W_Ga near the a-SiO₂/a-InGaZnO₄ interface, in the amorphous InGaZnO₄, 2.7 Å away from interface 1
functional: TASK
remark: one site in one model; shallow levels aren't counted; includes a wider rearrangement of the stack
equilibrium charge state over the entire bandgap of amorphous InGaZnO₄: 3 e

O vacancy near the amorphous Al₂O₃/amorphous InGaZnO₄ interface, site with 2 Ga and 2 Zn neighbors in amorphous InGaZnO₄, 5.1 Å away from interface 1
functional: TASK
remark: one site in one model; shallow levels aren't counted; includes a wider rearrangement of the stack; a lower structure may be missing
equilibrium charge state over the entire bandgap of amorphous InGaZnO₄: 2 e